First-principles data

At the hybrid DFT (HSE06) level, trigonal Cl₆ReV (P3̄1m) shows a calculated band gap Eg of 1.32 eV.